Calculated properties

- Ge4SnSiN8 in Pm: PET-MAD-S 1.6+D3(BJ) (machine-learned potential) mean atomic volume 12 Å3/atom
- orthorhombic Ta₃CN₂ in No. 38, (010)-oriented surface, 4.6 Å thick: GGA-PBEsol specific surface energy 3.6 J m-2
- trigonal HfZrS₃Te in No. 156: PBE+D3(BJ) density of states N(E) averaged over approximately E_F ± 0.4 eV 0.204 states/eV per atom
- trigonal HfSSe in No. 156, atomically thin sheet, 3 layers thick: MACE-MPA-0+D3(BJ) (machine-learned potential) cleaving energy 0.4 J m-2
- PdNiTe4 in C2/m, (010) surface, 8.0 Å film: GGA-PBE work function Φ 4.7 eV
- tetragonal NbW₂CrP₂ in No. 99, (110)-oriented surface, 6.8 Å thick: r²SCAN (remark: doubtful: it includes the strain energy of another functional's geometry) specific surface energy 1.7 J m-2
- w-BN in P63mc, (10-10) surface, 4.4 Å film: GGA-PBE electron affinity 1.2 eV; vs lab value: BN (cubic, F-43m): electron affinity = -0.3 eV
- rock-salt InN in Fm-3m, (001) surface, 11.6 Å film: LDA (remark: doubtful: it includes the strain energy of another functional's geometry) specific surface energy 1.1 J m-2
- monoclinic ordered Sc₀.₅In₀.₅N in No. 12, (010)-oriented surface, 8.0 Å thick: LDA computed VBM–CBM gap 0.0 eV
- tetragonal RuNiAl₂ in No. 123, neutral Al-on-Ru antisite defect, calculated in a cell of 32 atoms: GGA-PBE density of states N(E) averaged over approximately E_F ± 0.4 eV 0.369 states/eV per atom
- orthorhombic TiSnS₄ in No. 74, (110)-oriented surface, 5.0 Å thick: GGA-PBEsol mean nearest-neighbor separation 2.343 angstrom, slab thickness d between the centres of the outermost atoms 3.144 angstrom, separation of the closest pair of atoms 2.266 angstrom
- zinc-blende TiC in No. 216, neutral H in an interstitial position, calculated in a cell of 32 atoms: LDA greatest distance moved by any host atom 0.130 angstrom
- anatase-type ZrO₂, neutral O vacancy, O-rich limit, 30-atom supercell: SevenNet-l3i5 (machine-learned potential) ΔE_f 6.2 eV
- D022 ZrAl3 in I4/mmm, neutral Al vacancy (site 2 of 2), 36-atom cell, Al-rich: GGA-PBE ΔE_f 2.4 eV
- trigonal MoP in No. 156, neutral Mo vacancy, P-rich limit, 36-atom supercell: PET-MAD-S 1.6 (machine-learned potential) ΔE_f 0.4 eV
- δ-Al₃Ni₂ in No. 164, (0001)-oriented surface, 9.8 Å thick: PET-OMat-S (machine-learned potential) specific surface energy 1.7 J m-2
- MgTe in F-43m, (110) surface, 9.2 Å film: PBEsol+SOC E_vac − E_VBM 5.7 eV
- Bi2Sb2STe5 in Cm, (010) surface, 4.3 Å film: GGA-PBEsol electron affinity 3.5 eV
- D022 HfAl₃, Pb dopant on an Al site (site 1 of 2), 1 in every 27 substituted: GGA-PBE density of states N(E) averaged over approximately E_F ± 0.4 eV 0.314 states/eV per atom
- triclinic Cs₄NaLi₃Si₂O₈ in No. 1: TPSS computed VBM–CBM gap 3.7 eV
- tetragonal ordered Zr₀.₅Ti₀.₅O₂ in No. 119, (100)-oriented surface, 9.7 Å thick: r2SCAN+D3(BJ) specific surface energy 1.1 J m-2
- β1-Cu3Al in Fm-3m: GGA-PBE density of states N(E) averaged over approximately E_F ± 0.2 eV 0.277 states/eV per atom, Fermi velocity averaged over the Fermi surface 11.58 10⁵ m/s
- rhombohedral Ta₃W₃Al₂ in No. 155: SCAN (remark: doubtful) density of states N(E) averaged over approximately E_F ± 0.4 eV 0.711 states/eV per atom
- monoclinic IrCoSi₂ in No. 4: GGA-PBEsol bulk modulus B_0 260 GPa